Y<sub>8</sub>HfN<sub>8</sub>F<sub>2</sub> (R3m); r2SCAN+rVV10; elongation of the crystal's equilibrium form 1; flatness of the equilibrium crystal shape 4.88; relative area of the most exposed facet family in the Wulff construction 66 %; weighted surface energy γ̄ (Wulff shape) 0.65 J/m²; energy of formation for a particle 5 nanometres in size -2.224 eV/atom; equilibrium morphology sphericity 0.58
AlGeTaO6 (P4_2nm); r2SCAN+rVV10; average volume per atom 9.9 Å^3/atom
Pt<sub>2</sub>B (P6<sub>3</sub>/mmc), (20-21) surface; r2SCAN; specific surface energy 1.26 J/m²
GdSn<sub>22</sub>SbO<sub>48</sub> (Cm); r2SCAN; calculated bandgap 1.72 eV